DFT results

Calculations on BaAs (space group P-6m2) (on the lattice of BaSb) with HSE06 yield a calculated bandgap energy of 0.6 eV.
Calculations on Y2Se3 (space group Fddd) (on the lattice of Y2S3) with r2SCAN yield a calculated bandgap energy of 1.3 eV.